Within N12-SX, the (11-20) Cd3ZnS2Te2 surface (P3m1) (film 6.4 angstroms in thickness) (remark: doubtful: it includes the strain energy of another functional's geometry) is found to have a γ_surf of 0.23 J m⁻². Within DFT (r2SCAN), RuIrCuAl (P4mm) is found to have a near-Fermi-level density of states (DOS, window half-width ≈ 0.4 eV) of 0.729 states/eV per atom.